Computed values

monoclinic HfO$_{2}$ (P2$_{1}$/c, monoclinic), point defect Ba$_{Hf}$, net magnetization 1 μB (q = -1), 0 μB (q = -2); DD-r2SCAN (remark: one charge is never the lowest (negative U); such values missed their lab check); full width at half maximum of the emission band at 0 K for electron capture at charge -1: 0.56 eV